DFT results

At the PBEsol (partly with r2SCAN force constants) + T-matrix and Boltzmann transport level, S on O's site in beta-Ga2O3 [C2/m] (threefold (two octahedral Ga neighbors) O site, charge +2, S relaxed off the site, no free-carrier scattering, 1e20 defects/cm³) (remark: the same calculation in r2SCAN missed its lab check on dopants that give free carriers; the defect's scattering is probably a little low) shows an average rate of phonon scattering by defects at 1.5 THz of 5.6 ns⁻¹, an average rate of phonon scattering by defects at 2 THz of 25 ns⁻¹, an average rate of phonon scattering by defects at 3 THz of 90 ns⁻¹, an average rate of phonon scattering by defects at 4 THz of 110 ns⁻¹ and an average rate of phonon scattering by defects at 6 THz of 130 ns⁻¹.